Computed values

compound  symmetry  system  method  result
ordered GaSe₀.₇₅S₀.₂₅  P3m1, #156  -  PBE+D3(BJ)  mean distance to the nearest neighbour 2.436 Å; lattice constant a 3.728 Å; mean distance from the Ga site to its 4 nearest neighbours 2.444 Å
SnSiSSe3  -  sheet, -1.2% biaxial strain in its plane  DFT-r2SCAN  mean distance to the nearest neighbour 2.468 Å; height between the outermost atoms 3.110 Å; shortest distance from Sn to its first shell of neighbours 2.562 Å; longest distance from Sn to its first shell of neighbours 2.657 Å
CuNi₂Co  C2/m, #12  (001) in-plane biaxial strain of +2%, no out-of-plane cell relaxation  DFT-PBEsol  mean distance to the nearest neighbour 2.474 Å; shortest distance from Ni to its first shell of neighbours 2.459 Å; longest distance from Ni to its first shell of neighbours 2.527 Å
CoNiO₂  R3̄m, #166  at the lattice parameters of PtCoO₂  DFT-PBE  mean distance to the nearest neighbour 1.947 Å; mean distance from the Ni site to its 2 nearest neighbours 1.947 Å